Computed values

compound, space group, system, functional, mean distance to the nearest neighbour [Å], distance between the film's outermost nuclei [Å], shortest distance between two atoms [Å]
Ti4RuPd, P4/mmm, "(110) surface, 8.6 Å film", r2SCAN, 2.610, 6.478, 2.532